1. gaseous TiPh(OMe)3⁺, doublet, cation of: trimethoxo(phenyl)titanium: ωB97X-D3(BJ) zero-point vibrational energy 5.895 eV
2. gaseous Sc(NH2)(NEtMe)2⁻, doublet, anion of: amidobis(ethylmethylamido)scandium: ωB97X-D3(BJ) zero-point vibrational energy 6.586 eV
3. gaseous Hf(NMe2)3(OSiH3)⁻, doublet, anion of: tris(dimethylamido)(siloxo)hafnium: ωB97X-D3(BJ) (remark: the ion is at best metastable) zero-point vibrational energy 7.414 eV
4. gaseous W(CO)5(CNMe)⁻, doublet, in loosely held pieces, anion of: pentacarbonyl(methyl isocyanide)tungsten: ωB97X-D3(BJ) zero-point vibrational energy 2.354 eV
5. gaseous Y(NMe2)3, name: tris(dimethylamido)yttrium: ωB97X-D3(BJ) zero-point vibrational energy 6.640 eV